## Al(C$_{2}$H$_{5}$)$_{3}$* → Al(C$_{2}$H$_{5}$)$_{2}$* + C$_{2}$H$_{5}$* on Al-terminated θ-CuAl$_{2}$(001) with 6.2 preadsorbed I atoms per nm², periodic surface cell of 1.46 square nanometres
r2SCAN+rVV10//rev-vdW-DF2 results
remark: the same calculation in rev-vdW-DF2 missed its lab check on clean surfaces' barriers
barrier height from the adsorbed reactant to the transition state: 1.09 eV
E$_{a}$,app (from the gas-phase reactant): 0.39 eV

## the reaction Ir(hfac)(CO)2* → Ir(hfac)(CO)* + CO* on Ir(211) precovered with 1.1 hfac per nm², 1.82 nm² cell, hfac: hexafluoroacetylacetonate
harmonic transition-state theory on optB88-vdW//rev-vdW-DF2 results
remark: the same calculation in rev-vdW-DF2 missed its lab check on clean surfaces' barriers; may be too fast, as any rise to the separated fragments isn't counted
decadic logarithm of the forward rate coefficient in s⁻¹ at 200 °C: 12.6
decadic logarithm of the forward rate coefficient in s⁻¹ at 300 °C: 12.7
decadic logarithm of the forward rate coefficient in s⁻¹ at 400 °C: 12.7
log10 of the reactive sticking coefficient at 300 °C, neglecting site blocking by the layer: 0.0

## the aqueous half-reaction [TiCl3(H2O)3]⁺ + e⁻ ⇌ [TiCl3(H2O)3]
r2SCAN-D4/SMD//B3LYP-D4 with 12 explicit outer waters results
remark: the method's mean absolute error on like measurements is 0.30 V
standard electrode potential relative to the standard hydrogen electrode (SHE): -0.02 V

## reaction Zr(MeCp)2* + H* → Zr(MeCp)* + MeCpH* on Si-terminated ZrSi2(021) (axes c < a < b), MeCpH: 1-methylcyclopentadiene
RPBE//rev-vdW-DF2 results
remark: the saddle is only one stage's, and another may be higher; DFT didn't follow the whole path
activation energy relative to the separately adsorbed reactants: 1.91 eV

## a-InGaZnO (In:Ga:Zn = 3:2:1), Ga atom (bonded to 4 O; 3.06 Å from the defect) at an O vacancy with one H 2.3 Å away (charge -1; as H on metal; the missing O was bonded to 2 In and 2 Ga; the metals nearest to the vacant site are In at 1.8 Å, Ga at 2.2 Å, In at 2.4 Å, Ga at 2.4 Å and In at 2.8 Å)
LAK on r2SCAN geometries results
remark: such values missed their lab check; a learned potential made the glass; metals trap two of the electrons, and in HSE06 such forms are almost never as stable as charge +1
⁷¹Ga NMR quadrupolar coupling parameter C_Q: 23.8 MHz

## bare, unpassivated (110) InAs, C atom (in C2H5; bonded to 2 H and C, and to In of the surface) of the adsorbed product of the step ZnEt2 → ZnEt* + Et*, adsorbate coverage of 0.64 per nm²
r2SCAN ΔSCF on r2SCAN+rVV10 geometries results
remark: not checked against measurements; the product may have lower forms
C 1s binding energy shift vs. C bonded to 3 H and C in gas-phase DEZ: -2.40 eV
initial-state part of the C 1s shift (relative to C bonded to 3 H and C in gaseous ZnEt2): 0.38 eV
final-state contribution to the C 1s core-level binding-energy shift relative to C bonded to 3 H and C in gas-phase ZnEt2: -2.78 eV

## Cu self-diffusion along the coincidence interface of Cu(111) with O-terminated α-Al2O3(0001), matched at 13:4 surface cells, rotated by 13.9°, Al2O3 strained by -4.2% and -4.2%
PBEsol results
remark: the same calculation in r2SCAN missed its lab check; an idealized interface; may depend on the cell's width; not relaxed in its magnetic state
energy of formation of a Cu vacancy: 0.55 eV
self-interstitial formation energy E$_{f}$^SIA of Cu: 1.73 eV

## 4H-SiC, Sc$_{\mathrm{Si}}$-C$_{\mathrm{i}}$, 4H polytype, charge 0, spin 1/2, on the quasi-cubic site of Si, about Cs symmetry, nucleus: C with 1 C at 1.29 Å, 2 Si at 1.86 Å and 1 Sc at 2.34 Å, with the most spin
PBEsol on HSE06 geometries results
carbon-13 contact hyperfine coupling: 29.5 MHz
anisotropic ¹³C HFC A$_{aniso}$ (A∥ = A$_{iso}$ + 2A_aniso): 25.0 MHz
integrated spin magnetization in the atom's Voronoi volume: 0.281 electrons

## pristine (10$\bar{1}$0) face of GaN, ordered monolayer of the phosphonic acid C6H6F9O3P (R-PO(OH)2 → RPO3H* + H*, R = 1H,1H,2H,2H-perfluorohexyl, H* on a surface anion), coverage 2.03 molecules nm⁻², 1 per surface cell
r2SCAN+rVV10 on rev-vdW-DF2 geometries results
remark: this kind of calculation missed its lab check; such changes were mostly too negative; protons moved, so the layer isn't quite the equation's product
surface-dipole contribution to the work function change on coating (vacuum-level step, no band bending): 1.17 eV

## the gas-phase abstraction Ru(C6H6)(chd) + O → Ru(cyclo[CH2CHCHCHCHCH])(C6H6) + OH, chd: 1,3-cyclohexadiene
r2SCAN-D4//ωB97X-D3(BJ) results
remark: the same calculation in ωB97M-V missed its lab check on transition metals' reaction enthalpies
enthalpy of reaction at 298 K: -90.9 kJ/mol

## HfZrO$_{4}$ (Pc), S$_{\mathrm{O}}$, O position, neighbour shell 2 Hf + 1 Zr averaging 2.11 Å, spin moment 0 μB at q = +2, 1 μB at q = +1, metastable at q = +1
r²SCAN results
remark: one charge is never the lowest (negative U); one vibration describes it poorly; such values missed their lab check
mean number of phonons emitted (Huang–Rhys factor) on relaxing in charge state +2 from the charge +1 geometry: 33
effective harmonic phonon energy of the q = +2 potential energy curve in the +2/+1 configuration coordinate diagram: 54 meV
mean number of phonons emitted (Huang–Rhys factor) on relaxing in charge state +1 from the charge +2 geometry: 99
effective harmonic phonon energy of the q = +1 potential energy curve in the +2/+1 configuration coordinate diagram: 26 meV

## OH-terminated amorphous Al$_{2}$O$_{3}$ (7.2 OH nm⁻²), C atom (bonded to 2 H and 2 C) of intact adsorbed (3-aminopropyl)triethoxysilane, adsorbate coverage of 0.45 per nm²
r2SCAN on r2SCAN+rVV10 geometries results
remark: one small patch, and a learned potential made the glass; the surface is metastable, as it has a lower form
Bader charge on C in the ground state: 0.03 e
net Bader charge of the core-ionized carbon atom, core-hole charge included: -1.07 e
Bader electrons gained by the adsorbate upon core-hole creation (overestimates the charge transfer): 0.08

## β-Ga2O3 (C2/m), Rh on Ga's site, on the Ga site with 6 O neighbours at a mean 2.00 Å, net spin 2 μB at charge +2 and 1 μB at charge +1
HSE06 results
remark: such values missed their lab check
emission linewidth at 0 K for electron capture by the +2 charge state: 0.48 eV

## fluorinated anatase TiO$_{2}$ (001) with terminal F at 4.7 atoms per nm², etch step *TiF + HCl(g) → *TiF-Cl + H (on 1 O) (HCl splitting its H-Cl bond), in-plane supercell area: 1.28 nm2
HSE06-D3(BJ)//r2SCAN+rVV10 results
remark: not checked against measurements; a higher saddle may lie on the way; the saddle covers only a later part of the step
activation energy from the adsorbed state: 0.33 eV
TS energy relative to separated reactants: 0.04 eV
overall activation energy, taken as the largest climb from any state to a later one: 0.33 eV

## pristine (0001) facet of hexagonal-phase La$_{2}$O$_{3}$, surface O atom (bonded to 2 La, and to C of the adsorbate; 1.6 Å above the adsorbate-free surface's top heavy atom) beside reacted hexafluorobutadiene (split into 3 × F (on La) and C4F3 (on La and O)), adsorbate coverage of 0.83 per nm²
r2SCAN on r2SCAN+rVV10 geometries results
remark: other products may be lower
Bader charge on O in the ground state: -1.23 e

## bare Ge(100), with buckled dimers (p(2×2)), reaction ZrCl4 → ZrCl3* + Cl* (dissociative adsorption), 1.28 nm² cell
RPBE//r2SCAN+rVV10 results
remark: not checked against measurements
adsorption energy before reaction (negative if bound): -0.06 eV
ΔE$_{rxn}$ from the separated reactants to the product: 0.10 eV
energy of the product at the best site found, relative to the separated reactants: 0.42 eV

## gaseous AlMe2(NSi2H6), name: (disilylamido)dimethylaluminium
binary-encounter-Bethe (BEB) theory on Hartree-Fock orbitals with an ωB97M-V threshold results
remark: this method missed its lab check
maximum of the total ionization cross section σ$_{ion}$(E) for electron collisions: 18.6 Å²

## amorphous indium gallium oxide with an atomic In:Ga ratio of 1:1, In atom (bonded to 3 O and 1 H; to 5 O without the defect; 1.85 Å from the defect) at an O vacancy holding one H (charge -1; as H on metal; the missing O was bonded to 1 In and 2 Ga; nearest metals Ga at 1.7 Å, In at 2.0 Å, Ga at 3.0 Å, Ga at 3.5 Å and Ga at 3.5 Å)
LAK on r2SCAN geometries results
remark: such values missed their lab check, which had only other elements; a learned potential made the glass; it may ionize in a larger cell; metals trap two of the electrons, and in HSE06 such forms are almost never as stable as charge +1; includes a lasting rearrangement of the glass
C_Q (e²qQ/h) of ¹¹⁵In: -202 MHz

## α-cristobalite SiO2(101) with 4.9 single silanols per nm², band of the O-H stretch of OH bonded to In (2 modes per cell) at the reacting site before the step In-O-H* + HfCl4 → In-O-HfCl3* + HCl (earlier: InMe3 binds at O-H and loses Me as CH4, then H2O replaces the grafted group's Me with OH, releasing CH4 (twice)), 1.6 nm² cell
PBEsol results
avg. bond length (stretching bonds): 0.973 Å

## reaction Co(CH3CH(CH2)NC(CH3)NCH(CH3)CH3)* → Co* + CH3CH(CH2)NC(CH3)NCH(CH3)CH3* on Co/Si-terminated CoSi(100) precovered with 15.4 Si per nm², periodic surface cell of 1.56 square nanometres
optB88-vdW//rev-vdW-DF2 results
remark: the same calculation in rev-vdW-DF2 missed its lab check on clean surfaces' barriers; the surface itself rearranges; the layer rearranges into a higher form than its reference, and a lower one may exist; the layer is metastable
barrier height from the adsorbed reactant to the transition state: 1.16 eV

## gaseous Sn(OH)(OiPr), name: hydroxo(isopropoxo)tin
binary-encounter-Bethe (BEB) theory on G0W0 levels//ωB97X-D3(BJ) results
remark: this method missed its lab check
maximum of the total ionization cross section σ$_{ion}$(E) for electron collisions: 16.6 Å²

## amorphous In-Ga oxide (In:Ga = 1:2), O atom (bonded to 1 In and 2 Ga; 2.60 Å from the defect) at an O vacancy holding one H (charge -1; as H on metal; the missing O was bonded to 3 Ga; nearest metals Ga at 2.0 Å, Ga at 2.0 Å, Ga at 2.6 Å, In at 3.2 Å and Ga at 3.3 Å)
r²SCAN results
remark: such values missed their lab check; a learned potential made the glass; metals trap two of the electrons, and in HSE06 such forms are almost never as stable as charge +1
¹⁷O C_Q: 5.02 MHz
electric field gradient asymmetry parameter: 0.36

## gas-phase silylation Cu(dmap)2 + SiH2Cl2 → Cu(SiHCl2)(dmap) + Hdmap, Hdmap: 1-dimethylamino-2-propanol, dmap: 1-dimethylamino-2-propoxide
transition-state theory with Eckart tunneling on ωB97M-V//ωB97X-D3(BJ) results
remark: not checked against measurements
log10 of the reaction efficiency k/k$_{coll}$ at 100 °C in the high-pressure limit: -13.4
log10 of the reaction efficiency k/k$_{coll}$ at 200 °C in the high-pressure limit: -12.0
log10 of the reaction efficiency k/k$_{coll}$ at 300 °C in the high-pressure limit: -11.1
log10 of the reaction efficiency k/k$_{coll}$ at 400 °C in the high-pressure limit: -10.4

## zinc blende GaAs, Ru$_{\mathrm{Ga}}$, lowest formation energy configuration for each q
DD-r2SCAN results
defect relaxation volume in charge state +1 at E$_{F}$ = E$_{VBM}$: -2.5 Å³
V$_{rel}$ (q = +1, E$_{F}$ = CBM): 15.7 Å³
sensitivity of the defect formation energy to biaxial tensile strain in the (001) plane, charge state +1, electron chemical potential at the VBM: 13 meV/%
strain derivative of the defect formation energy under uniaxial tension along [110], charge state +1, Fermi level at the VBM: 7 meV/%